F₃KRb₂ (space group C2/c, no. 15) | r²SCAN (remark: doubtful) | mh* (harmonic average over directions): 4.692 mₑ
2H-GaS | r2SCAN+D3(BJ) | mh* (harmonic average over directions): 0.486 mₑ
Al₂AsIn₂P₃ (space group Amm2, no. 38) | GLLB-SC | mh* (harmonic average over directions): 0.283 mₑ
Ga₁₂S₂SeTe₉ (space group P31m, no. 157) | PBE+D3(BJ) | mh* (harmonic average over directions): 0.244 mₑ | E_mix (ref. Ga₄Te₃Se and Ga₄Te₃S, both P3m1): -0.944 meV/atom
AsO₈PSb₂, isolated sheet | PBEsol (remark: doubtful) | mh* (harmonic average over directions): 0.743 mₑ
TiGe2O6 (space group C222) | PBEsol (remark: doubtful) | mh* (harmonic average over directions): 3.444 mₑ
SnBiSbTe4 (space group R3m) | LDA (remark: doubtful: the gap is so narrow that the bands may be inverted) | mh* (harmonic average over directions): 0.063 mₑ
Sb8S6Te5Se (space group Pm) | r²SCAN | mh* (harmonic average over directions): 0.616 mₑ
O₄SiSn (space group Fmmm, no. 69) | TPSS (remark: doubtful) | mh* (harmonic average over directions): 1.585 mₑ
CsKAgBiI2Br4 (space group I-4m2) | PBEsol | mh* (harmonic average over directions): 0.304 mₑ
Ge₂Sb₆Se₆SnTe₆, isolated sheet | PBE | mh* (harmonic average over directions): 0.572 mₑ
AlBP₂ (space group Pmc2₁, no. 26) | PBEsol (remark: doubtful: the gap is so narrow that the bands may be inverted) | mh* (harmonic average over directions): 0.394 mₑ
NaTaO3 (space group R-3) | BLYP (remark: doubtful) | mh* (harmonic average over directions): 2.442 mₑ
HfO₈SnZr₂ (space group P1̄, no. 2) | optB88-vdW | mh* (harmonic average over directions): 1.869 mₑ
AlB₃N₂P₂ (space group Imm2, no. 44) | r²SCAN | mh* (harmonic average over directions): 0.932 mₑ
BaSrZrTiO6 (space group F-43m) | PBE | mh* (harmonic average over directions): 1.230 mₑ
beta-Sn3N4 (space group P63/m) | r²SCAN (remark: doubtful) | mh* (harmonic average over directions): 2.685 mₑ
MoSSe (space group Imm2, no. 44), isolated sheet, thickness of 2 layers | optB88-vdW | mh* (harmonic average over directions): 1.157 mₑ
CdO₆Si₂Zn (space group Cm, no. 8) | PBEsol (remark: doubtful) | mh* (harmonic average over directions): 0.878 mₑ
AlAs₄Ga₂In₂P (space group Cm, no. 8) | PBEsol | mh* (harmonic average over directions): 0.087 mₑ | E_mix (ref. In₂Ga₂AlP₅ and In₂Ga₂AlAs₅, both Cm): 7.249 meV/atom
Mg4ZrGeO8 (space group I-4) | r²SCAN (remark: doubtful) | mh* (harmonic average over directions): 3.019 mₑ
Al₂Ga₂InP₅ (space group R3m, no. 160) | PBEsol | mh* (harmonic average over directions): 0.304 mₑ | shear modulus (VRH average): 44.68 GPa | aggregate Young's modulus Y (VRH): 113.2 GPa | c11: 147.7 GPa | c12: 50.50 GPa
Hf₂S₁₀Zr₃ (space group C2/m, no. 12), isolated sheet, 1 ML | r²SCAN (remark: doubtful: differences from other cells or methods may come from unequal k-meshes, smearings or other settings) | mh* (harmonic average over directions): 0.275 mₑ
Hf2GeSiO8 (space group I-4) | mBJ (remark: doubtful) | mh* (harmonic average over directions): 1.775 mₑ